Simulation summary

At the PBEsol on rescaled r2SCAN geometries level, interstitial S in MoN (Pnma) (S takes a site of N and pushes that atom out, under 1 bar of S2, if no compound forms) (remark: not checked against measurements; the defect's cell may have distorted, which slightly raises its energy; the small cell strains the interstitial, raising its energy) shows a log₁₀ c_eq (dissolved S atoms per host atom, T = 100 °C) of -51.6, a log₁₀ c_eq (dissolved S atoms per host atom, T = 400 °C) of -31.0 and a log₁₀ c_eq (dissolved S atoms per host atom, T = 800 °C) of -21.3.

According to RPBE on rescaled r2SCAN geometries, S trapped at a vacancy in Ta (Im-3m) (vacancies in equilibrium, under 1 bar each of H2S and H2, if no compound forms) (remark: not checked against measurements) has a log₁₀ c_eq (dissolved S atoms per host atom, T = 100 °C) of -9.5, a log₁₀ c_eq (dissolved S atoms per host atom, T = 400 °C) of -5.9 and a log₁₀ c_eq (dissolved S atoms per host atom, T = 800 °C) of -4.1.

At the PBEsol on rescaled r2SCAN geometries level, interstitial S in Ru2Al3 (I4/mmm, No. 139) (1 bar S2 atmosphere, in the absence of compound formation) (remark: not checked against measurements) shows a log₁₀ c_eq (dissolved S atoms per host atom, T = 100 °C) of -21.9, a log₁₀ c_eq (dissolved S atoms per host atom, T = 400 °C) of -14.7 and a log₁₀ c_eq (dissolved S atoms per host atom, T = 800 °C) of -11.3.

According to PBEsol on rescaled r2SCAN geometries, interstitial S in RhAl (Pm-3m, No. 221) (1 bar S2 atmosphere, in the absence of compound formation) (remark: not checked against measurements; the small cell strains the interstitial, raising its energy) has a log₁₀ c_eq (dissolved S atoms per host atom, T = 100 °C) of -65.6, a log₁₀ c_eq (dissolved S atoms per host atom, T = 400 °C) of -38.4 and a log₁₀ c_eq (dissolved S atoms per host atom, T = 800 °C) of -25.7.